Computed values

| Crystal | Case | Functional | Remark | Result |
|---|---|---|---|---|
| SiO₂/Si(110) structure after nitridation | Si atom (bonded to 1 H at 1.47 Å and 3 O at 1.61 to 1.62 Å; 6.1 Å into the amorphous SiO2 from the interface) in a stack | PBEsol ΔSCF on HSE06 geometries | atoms' shifts narrowly missed their lab check; one small model of the interface; the frozen core made Si's shifts 12% too large in test molecules; includes this model's interface dipole | core-level Si 2p binding-energy shift (relative to the mean line inside the Si) 2.99 eV; initial-state part of the Si 2p shift (relative to the mean line inside the Si) 0.69 eV; final-state (screening) part of the Si 2p shift (relative to the mean line inside the Si) 2.30 eV |
| B-Ta₂O₅ | In at the Ta position | HSE | the host's gap is unsure | transition level above valence band (0/-1) 0.94 eV; transition level below conduction band (0/-1) 3.82 eV; transition level above valence band (-1/-2) 1.26 eV; transition level below conduction band (-1/-2) 3.50 eV |
| Ge(100)-(2×1), with one H on each dimer atom | band of the bend of GeH bonded to three Ge (8 modes per cell) at the reacting site before the step Ge-H* + Hf(NMe2)4 → Ge-Hf(NMe2)3* + HNMe2, 1.3 nm² cell | GGA-PBEsol | - | harmonic wavenumber (intensity-weighted mean) 528 cm-1 |
| β-Si₃N₄ (0001) surface with NH₂ and NH densities of 6.0 and 6.0 nm⁻², respectively | reaction N-H* + Si2Cl6 → N-Si(SiCl3)Cl2* + HCl (first ligand exchange; SiCl3 = trichlorosilyl), A = 1.50 nm² per surface cell | transition-state theory on HSE06-D3(BJ)//r2SCAN+rVV10 | r2SCAN+rVV10 missed its lab check on barriers | log10 of the rate constant of crossing the barrier in s⁻¹ (from the adsorbed state, 300 °C) 7.7; log10 of the rate constant of crossing the barrier in s⁻¹ (from the adsorbed state, 400 °C) 8.5 |